Simulation summary

Q: What does PBEsol give for Sb_Sn in Pb₄SnS₄Se (C2) (1 in every 5 substituted) (remark: doubtful: it relaxed to a cell whose proportions differ from the given one's by over 8%)?
A: The calculated E_LUMO − E_HOMO is 0.000 eV.

Q: What does HSE06 give for neutral V_Al (site 1 of 3) in ordered Ga₁.₅Al₁.₅NP₂ (Pm) (24-atom supercell) (remark: doubtful: the moment doesn't fit the electron count, so bands are partly filled on this k-mesh)?
A: The calculated E_LUMO − E_HOMO is 0.000 eV, the cell spin magnetic moment is 2 Bohr magnetons and the maximum site-projected spin moment is 0.311 Bohr magnetons.

Task: estimate the HSE06 result for Sn5Ge7Si4 (P3m1).
Answer: calculated E_LUMO − E_HOMO 0.144 eV

Q: What does PBEsol give for a neutral Fe-on-Ga antisite in FeGaAl (I4mm) (27-atom cell) (remark: doubtful: the moment doesn't fit the electron count, so bands are partly filled on this k-mesh)?
A: The calculated E_LUMO − E_HOMO is 0.000 eV.